DFT results

Formula; Symmetry; System; Functional; Remark; Result
monoclinic HfO2; P21/c; W on Hf's site next to a vacancy of Hf, in its lowest form at each charge; HSE06; "the supercell may bias an open shell's anisotropy; not checked against measurements"; "slope of defect formation energy vs. (001) biaxial tensile strain, charge state -3, Fermi level at VBM -165 meV/%; dE_f/dε (uniaxial stress ∥ [100], tensile ε > 0, q = -3, E_F = E_VBM) -137 meV/%"
ordered Hf0.5Zr0.5O2; Pc; Hf-site Mn, ordered alloy, ground-state structure in each charge state; r2SCAN; "the supercell may bias an open shell's anisotropy; not checked against measurements"; "slope of defect formation energy vs. (001) biaxial tensile strain, charge state -2, Fermi level at VBM -49 meV/%; dE_f/dε (uniaxial stress ∥ [100], tensile ε > 0, q = -2, E_F = E_VBM) 26 meV/%"
monoclinic ZrO2; -; Zr-site Ti, ground-state configuration in each charge state; HSE06; "the supercell may bias an open shell's anisotropy; not checked against measurements"; "slope of defect formation energy vs. (001) biaxial tensile strain, charge state -1, Fermi level at VBM 5 meV/%; dE_f/dε (uniaxial stress ∥ [100], tensile ε > 0, q = -1, E_F = E_VBM) -26 meV/%"
MgO; Fm-3m; pair made of a missing Mg atom and O-site N, ground-state configuration in each charge state; DD-r2SCAN; "the supercell may bias an open shell's anisotropy; not checked against measurements"; "minimum dE_f/dε over defect orientations for biaxial tensile strain in the (001) plane, q = -1, E_F at the VBM -125 meV/%; maximum dE_f/dε over defect orientations for biaxial tensile strain in the (001) plane, q = -1, E_F at the VBM -59 meV/%; strain sensitivity of the defect formation energy under [110] uniaxial tensile stress, signed minimum over orientations (q = -1, Fermi level at VBM) -97 meV/%; formation energy change per unit tensile strain under [110] uniaxial stress, highest value over orientations, q = -1, E_F at the valence band maximum -20 meV/%"
rutile GeO2; P4_2/mnm; pair made of a H interstitial defect and a missing Ge atom, ground-state configuration in each charge state; HSE06; "the supercell may bias an open shell's anisotropy; not checked against measurements"; "slope of defect formation energy vs. (001) biaxial tensile strain, charge state -2, Fermi level at VBM -205 meV/%; strain sensitivity of the defect formation energy under [100] uniaxial tensile stress, signed minimum over orientations (q = -2, Fermi level at VBM) -59 meV/%; formation energy change per unit tensile strain under [100] uniaxial stress, highest value over orientations, q = -2, E_F at the valence band maximum -54 meV/%"
α-quartz SiO2; P3_221; Fe interstitial defect, ground-state configuration in each charge state; DD-r2SCAN; "the supercell may bias an open shell's anisotropy; not checked against measurements"; "slope of defect formation energy vs. (001) biaxial tensile strain, charge state +2, Fermi level at VBM -43 meV/%; strain sensitivity of the defect formation energy under [100] uniaxial tensile stress, signed minimum over orientations (q = +2, Fermi level at VBM) -37 meV/%; formation energy change per unit tensile strain under [100] uniaxial stress, highest value over orientations, q = +2, E_F at the valence band maximum 16 meV/%"
Cu2O; Pn-3m; Cl on O's site next to interstitial H, in its lowest form at each charge; DD-r2SCAN; "the supercell may bias an open shell's anisotropy; not checked against measurements"; "minimum dE_f/dε over defect orientations for biaxial tensile strain in the (001) plane, q = +1, E_F at the VBM -31 meV/%; maximum dE_f/dε over defect orientations for biaxial tensile strain in the (001) plane, q = +1, E_F at the VBM 13 meV/%; strain sensitivity of the defect formation energy under [110] uniaxial tensile stress, signed minimum over orientations (q = +1, Fermi level at VBM) -36 meV/%; formation energy change per unit tensile strain under [110] uniaxial stress, highest value over orientations, q = +1, E_F at the valence band maximum 20 meV/%"
ZnGaInO4; P2/m; zinc divacancy, cation-ordered cell, minimum-energy defect configuration for every charge state; HSE06; "the pair may not be bound; the supercell may bias an open shell's anisotropy; not checked against measurements"; "slope of defect formation energy vs. (001) biaxial tensile strain, charge state -3, Fermi level at VBM -208 meV/%; dE_f/dε (uniaxial stress ∥ [100], tensile ε > 0, q = -3, E_F = E_VBM) -52 meV/%"
beta-Si3N4; P6_3/m; antisite N on the Si sublattice, ground-state configuration in each charge state; r2SCAN; "the supercell may bias an open shell's anisotropy; not checked against measurements"; "formation energy sensitivity to equibiaxial tensile strain in the (001) plane for the defect with charge 0, ∂E_form/∂ε 248 meV/%; strain derivative of the defect formation energy for uniaxial stress along [100] (tensile strain positive), charge state 0, minimum over defect orientations 44 meV/%; highest slope of formation energy vs. tensile strain among defect orientations, uniaxial stress along [100], charge 0 123 meV/%"
sinoite (Si2N2O); -; Si-site Zn, ground-state configuration in each charge state; DD-r2SCAN; "the supercell may bias an open shell's anisotropy; not checked against measurements"; "slope of defect formation energy vs. (001) biaxial tensile strain, charge state -1, Fermi level at VBM -181 meV/%; dE_f/dε (uniaxial stress ∥ [100], tensile ε > 0, q = -1, E_F = E_VBM) -109 meV/%"
hexagonal La2O3; P-3m1; Mn on La's site, in its lowest form at each charge; HSE06; "the supercell may bias an open shell's anisotropy; not checked against measurements"; "slope of defect formation energy vs. (001) biaxial tensile strain, charge state +2, Fermi level at VBM 166 meV/%; dE_f/dε (uniaxial stress ∥ [100], tensile ε > 0, q = +2, E_F = E_VBM) 28 meV/%"
rutile SnO2; -; Sn-site Mg, ground-state configuration in each charge state; DD-r2SCAN; "the supercell may bias an open shell's anisotropy; not checked against measurements"; "slope of defect formation energy vs. (001) biaxial tensile strain, charge state -1, Fermi level at VBM -62 meV/%; dE_f/dε (uniaxial stress ∥ [100], tensile ε > 0, q = -1, E_F = E_VBM) -12 meV/%"